DFT-HSE06 gives Au on Si's site next to interstitial Li in diamond cubic Si [Fd-3m] (net spin 3 μB at charge +1 and 2 μB at charge 0) (remark: the spin is unsure; such values missed their lab check) a structural relaxation energy of the q = +1 state from the atomic positions of the q = 0 state of 0.09 eV, a Huang–Rhys factor for lattice relaxation after the charge-state change 0 → +1, evaluated in charge state +1 of 3.9, a 1D effective phonon energy ħΩ, charge +1, +1/0 CCD of 24 meV, a structural relaxation energy of the q = 0 state from the atomic positions of the q = +1 state of 0.10 eV, a Huang–Rhys factor for lattice relaxation after the charge-state change +1 → 0, evaluated in charge state 0 of 3.9 and a 1D effective phonon energy ħΩ, charge 0, +1/0 CCD of 25 meV.
DFT-r2SCAN gives Os on Ti's site in rutile TiO2 [P42/mnm] (net spin 1 μB at charge +3 and 2 μB at charge +2) (remark: depends on the cell's size; such values missed their lab check) a structural relaxation energy of the q = +3 state from the atomic positions of the q = +2 state of 0.64 eV, a Huang–Rhys factor for lattice relaxation after the charge-state change +2 → +3, evaluated in charge state +3 of 11, a 1D effective phonon energy ħΩ, charge +3, +3/+2 CCD of 48 meV, a structural relaxation energy of the q = +2 state from the atomic positions of the q = +3 state of 0.62 eV, a Huang–Rhys factor for lattice relaxation after the charge-state change +3 → +2, evaluated in charge state +2 of 10 and a 1D effective phonon energy ħΩ, charge +2, +3/+2 CCD of 48 meV.
DFT-HSE06 gives a Si-for-La substitution in hexagonal lanthanum oxide (overall spin moment 1 μB when the defect charge is 0, 0 μB when it is -1, metastable arrangement when it is -1) (remark: one charge is never the lowest (negative U); depends on the cell's size; from an extrapolated curve; such values missed their lab check) a structural relaxation energy of the q = -1 state from the atomic positions of the q = 0 state of 0.72 eV and a Huang–Rhys factor for lattice relaxation after the charge-state change 0 → -1, evaluated in charge state -1 of 23.
DFT-HSE06 predicts that a defect pair of a C interstitial and a P-for-C substitution in 4H-silicon carbide (h configuration on the C sublattice, M(q = +3) = 0 μ_B, M(q = +2) = 1 μ_B, with the q = +2 state metastable) (remark: it has rearranged away from the named sites; the pair isn't bound at some charges; such values missed their lab check) has a structural relaxation energy of the q = +3 state from the atomic positions of the q = +2 state of 0.82 eV, a Huang–Rhys factor for lattice relaxation after the charge-state change +2 → +3, evaluated in charge state +3 of 14, a 1D effective phonon energy ħΩ, charge +3, +3/+2 CCD of 54 meV, a structural relaxation energy of the q = +2 state from the atomic positions of the q = +3 state of 0.58 eV, a Huang–Rhys factor for lattice relaxation after the charge-state change +3 → +2, evaluated in charge state +2 of 11 and a 1D effective phonon energy ħΩ, charge +2, +3/+2 CCD of 49 meV.
HISS gives a defect pair of an O vacancy and a C-for-O substitution in monoclinic gallium oxide (3-fold Ga-coordinated O site (mean distance 1.91 Å) and 4-fold Ga-coordinated O site (mean distance 2.01 Å), total magnetic moment 0 μB for q = 0 and 1 μB for q = -1) (remark: one charge is never the lowest (negative U); such values missed their lab check) a structural relaxation energy of the q = 0 state from the atomic positions of the q = -1 state of 1.86 eV.
DFT-HSE06 gives a Sc-for-Hf substitution in hafnium silicate (HfSiO4) [I41/amd, No. 141] (net spin moment: 1 μB for charge 0, 0 μB for charge -1) (remark: the same atoms are lower as another defect; from an extrapolated curve; such values missed their lab check) a structural relaxation energy of the q = 0 state from the atomic positions of the q = -1 state of 0.99 eV and a Huang–Rhys factor for lattice relaxation after the charge-state change -1 → 0, evaluated in charge state 0 of 26.
DFT-r2SCAN gives an O interstitial in hafnium oxide (HfO2) [Pca21, No. 29] (net spin moment: 1 μB for charge +1, 0 μB for charge 0) (remark: one charge is never the lowest (negative U); from an extrapolated curve; such values missed their lab check) a structural relaxation energy of the q = +1 state from the atomic positions of the q = 0 state of 0.76 eV and a Huang–Rhys factor for lattice relaxation after the charge-state change 0 → +1, evaluated in charge state +1 of 23.
DFT-r2SCAN predicts that Ge on Si's site next to Ge on Si's site in β-Si3N4 [P63/m] (net spin 0 μB at charge 0 and 1 μB at charge -1) (remark: one charge is never the lowest (negative U); the pair isn't bound at some charges; from an extrapolated curve; such values missed their lab check) has a structural relaxation energy of the q = -1 state from the atomic positions of the q = 0 state of 1.31 eV and a Huang–Rhys factor for lattice relaxation after the charge-state change 0 → -1, evaluated in charge state -1 of 30.
DFT-HSE06 gives a defect pair of a W-for-In substitution and a Hf-for-In substitution in IGZO (InGaZnO4) [P2/m, No. 10] (ordered cations, on the In site with 6 O neighbours (mean 2.19 Å) and the In site with 6 O neighbours (mean 2.19 Å), spin 1 μB at q = +3 and 2 μB at q = +2, metastable configuration at q = +3) (remark: the pair isn't bound at some charges; such values missed their lab check) a structural relaxation energy of the q = +3 state from the atomic positions of the q = +2 state of 0.91 eV, a Huang–Rhys factor for lattice relaxation after the charge-state change +2 → +3, evaluated in charge state +3 of 22, a 1D effective phonon energy ħΩ, charge +3, +3/+2 CCD of 36 meV, a structural relaxation energy of the q = +2 state from the atomic positions of the q = +3 state of 0.91 eV, a Huang–Rhys factor for lattice relaxation after the charge-state change +3 → +2, evaluated in charge state +2 of 23 and a 1D effective phonon energy ħΩ, charge +2, +3/+2 CCD of 34 meV.